Calculated properties

According to DFT-r2SCAN, the (100) ordered In0.8Ga0.2As surface (I-4) (film 14.2 angstroms in thickness) has a γ_surf of 0.89 J/m^2.
At the rev-vdW-DF2 level, Zr2Ru3In (P4/mmm) shows an electronic density of states near the Fermi level (within about 0.4 eV) of 0.428 states/eV per atom.
At the DFT-PBEsol level, a neutral Zn vacancy (site 1 of 3) in MgCd2Zn3S6 (Cm) (36-atom cell, from the pure elements) (remark: doubtful) shows an E_f of 4.30 eV.
According to EV93, the (010) In4AlP2Sb3 surface (Cm) (film 8.7 angstroms in thickness) has a conduction band minimum below the vacuum level of 3.33 eV.
According to MACE-MPA-0 (machine-learned potential), a substitutional In impurity at the Ru site (In_Ru) (14-fold site) in Ru2PtNiAl4 (P4mm) (site fraction 1/8) has a substitution energy E_sub of 2.01 eV.
At the PBEsol+SOC level, CeCoGe3 (I4mm) shows an electronic density of states near the Fermi level (within about 0.2 eV) of 1.468 states/eV per atom.
At the DFT-r2SCAN level, a (001)-cut slab of ZrTa8Nb2 (~7 Å thick, indexed on the ordered crystal's axes, outermost Ta replaced by W) shows an electronic density of states near the Fermi level (within about 0.2 eV) of 0.952 states/eV per atom.
According to DFT-PBEsol, the (11-20) La3ZnIn2 surface (P-3m1) (film 8.1 angstroms in thickness) has a γ_surf of 0.86 J/m^2.
At the DFT-HSE06 level, a neutral missing Sn atom (V_Sn) (site 1 of 2) in ScCoSn4 (Fmmm) (cell size N_atoms = 24) shows an electronic density of states near the Fermi level (within about 0.4 eV) of 0.397 states/eV per atom.
According to SG4, a substitutional Bi impurity at the Ge site (Bi_Ge) (site 1 of 3) in La2Cu4Ge3As (P4mm) (site fraction 1/9) has an electronic density of states near the Fermi level (within about 0.4 eV) of 0.317 states/eV per atom.
According to rev-vdW-DF2, the (010) Ba4GeBr4 surface (C2/m) (film 9.5 angstroms in thickness) has a conduction band minimum below the vacuum level of 2.41 eV.
According to r2SCAN+D3(BJ), a sheet of PbCdBr2I2 (C2/m) (3 layers) has a cleavage energy of 0.18 J/m^2.